DFT results

| Crystal | Space group | Theory | ⟨ε2^inter⟩ (800–2500 nm) |
|---|---|---|---|
| Pt₄Zn | I4/m | r2SCAN | 55 |
| VOSe | P3m1 | r²SCAN+rVV10 | 21 |
| Sc2MgFeC | P4/mmm | r2SCAN | 32 |
| Ag7Te2S2 | C2/m | r2SCAN | 7.3 |
| Ca4Sn2N | I41/amd | r2SCAN | 12 |
| LiSrPd | P4/nmm | r2SCAN | 20 |
| YPt3P | I4mm | r2SCAN | 32 |
| LaNi₆As₄ | P-6m2 | r2SCAN | 36 |
| TaCoP₂ | Pnma | r2SCAN | 28 |
| Ag₂AuF | R3m | r2SCAN | 0.00 |
| SrCu₄As₂ | R-3m | r2SCAN | 6.7 |
| MgZrAs | P4/nmm | r2SCAN | 10 |
| Sr₃PtP₄ | Immm | r2SCAN | 3.3 |
| Mn2CoPd | P4/mmm | r2SCAN | 23 |
| BaAuSn₃ | I4mm | r2SCAN | 32 |
| La₃AgAl₂ | P4/mmm | r2SCAN | 34 |